Simulation summary

With r²SCAN+D3(BJ)-ATM, we obtain for monoclinic Hg2 Mg3 O6 Zn1 (Pm) an E_mix (ref. Zn2HgO3 and Mg2HgO3, both R-3m) of -0.958 meV/atom.

With r²SCAN+D3(BJ)-ATM, we obtain for rhombohedral As2 Ga2 In5 P5 (R3m) (+0.75% biaxial strain in the (0001) plane) a total energy per atom referenced to zero strain of 1.270 meV/atom and a mean in-plane stress (negative in compression) of 1.089 GPa.

With r²SCAN, we obtain for CuAl7 (P-1) a near-Fermi-level density of states (DOS, window half-width ≈ 0.2 eV) of 0.333 states/eV per atom.

With PBEsol, we obtain for TlGa4AlP6 (P3m1) an orientationally averaged effective hole mass (harmonic average) of 0.253 m0, a Hill shear modulus of 45.23 GPa, a polycrystalline Young's modulus (Hill) of 113.9 GPa, a second-order elastic constant C11 of 146.0 GPa and a second-order elastic constant C12 of 47.37 GPa.

Calculations on orthorhombic As1 Ca2 Mg1 Sb1 (Cmc21) with r²SCAN yield a computed smallest valence-to-conduction band gap at the same k-point of 1.530 eV.

Calculations on rhombohedral Ag3 Au1 Se2 (R-3m) with PBEsol yield an electron effective mass m* of 0.45 m0.

With HISS, we obtain for BaVN2 (P4/nmm) (remark: without LO-TO splitting) an ω_max(Γ) of 812 1/cm.

Calculations on SrHfO3 (Cmcm) (+3% biaxial strain in the (010) plane) with r²SCAN (remark: without LO-TO splitting) yield an ω_max(Γ) of 800 1/cm.

Calculations on monoclinic ordered LiGaSe0.5S1.5 (C2) with SevenNet-0 (machine-learned potential) yield a transverse sound velocity vt of the polycrystalline aggregate of 2.377 km/s and a Debye temperature (elastic) of 284.4 K.

Calculations on monoclinic Ba1 Bi2 O4 (C2/m) (at 6 GPa) with r²SCAN+D3(BJ) yield a mean atomic volume of 16.7 Å^3/atom.

With PBEsol, we obtain for tetragonal Cu1 Na1 S1 (P4/nmm) a Debye temperature (elastic) of 348.9 K.

Calculations on Heusler HfPd2Sn (Fm-3m) (+0.8% biaxial strain in the (001) plane) with PBEsol yield a wavenumber of the lowest-lying optical phonon at the Brillouin zone centre (negative if imaginary) of 90.84 1/cm.

Calculations on rhombohedral C4 Si3 Ti1 (R3m) with r²SCAN yield a computed band gap of 1.34 eV.

Calculations on monoclinic Bi1 O2 Sb3 Se4 (Cm) with HSE06 (remark: doubtful: it includes the strain energy of another functional's geometry) yield an E_mix (ref. Bi2OSe2 and Sb2OSe2, both Cmc21) of 6.426 meV/atom.

Calculations on orthorhombic As3 Li1 Si2 (Imm2) with HSE06 yield a Debye temperature (elastic) of 351.5 K.

Calculations on D022 TaPd3 with HSE06 yield a near-Fermi-level density of states (DOS, window half-width ≈ 0.2 eV) of 0.271 states/eV per atom and an avg. Fermi velocity vF of 6.860 10⁵ m/s.